Formula & Symmetry & System & Theory & Computed bandgap [eV] \\
\hline
W2MoSi6 & #21 & [001] axis strained uniaxially by -1.5% & HSE06 hybrid DFT & 0.28 \\